Simulation summary

| compound | symmetry | case | method | remark | result |
|---|---|---|---|---|---|
| LaGa6Al | P4/mmm | - | PBEsol | doubtful: the k-mesh, or the interpolation on it, may be too coarse | electronic density of states near the Fermi level (within about 0.2 eV) 0.382 states/eV per atom |
| 2H-NbS2 | P63/mmc | +2.25% shear strain between [1-100] and [0001] | LDA | - | electronic density of states near the Fermi level (within about 0.2 eV) 0.855 states/eV per atom; E(ε) − E(0) 0.617 meV/atom; shear stress σs 0.478 GPa |
| cubic Sc2ZnIn | #225 | - | PBEsol | - | electronic density of states near the Fermi level (within about 0.2 eV) 0.791 states/eV per atom; mean Fermi speed 2.634 10⁵ m/s |
| CaNiGe | P4/nmm | - | HSE06 | - | electronic density of states near the Fermi level (within about 0.2 eV) 0.527 states/eV per atom |